DFT results

According to r2SCAN+rVV10, monoclinic Cd2SnBr6 (#12) has a minimum Cd–Br interatomic distance of 2.77 Å and a minimum Sn–Br interatomic distance of 2.97 Å.